GGA-PBE run on Ni₆MgAlC₂ in P4/mmm, tetragonal finished: density = 6.486 g/cc, mean nearest-neighbor separation = 2.043 angstrom, unit-cell parameter a = 3.792 angstrom, c lattice constant = 7.611 angstrom, mean Mg-site bond distance (CN = 12) = 2.756 angstrom
GW (G₀W₀@PBEsol) run on MgS in P6₃mc, hexagonal, biaxial ε∥ = -2.25%, (112̄0) plane finished: theoretical electronic band gap = 5.0 eV